DFT results

When the F–vacancy complex in hexagonal Re (rhenium) [P6_3/mmc] is calculated with PBEsol on rescaled r2SCAN geometries (remark: not checked against measurements), the log10 of the vacancy concentration per host atom required to trap 50% of the F at 100 °C is -51.5, the log10 of the vacancy concentration per host atom required to trap 50% of the F at 400 °C is -28.8 and the log10 of the vacancy concentration per host atom required to trap 50% of the F at 800 °C is -18.3.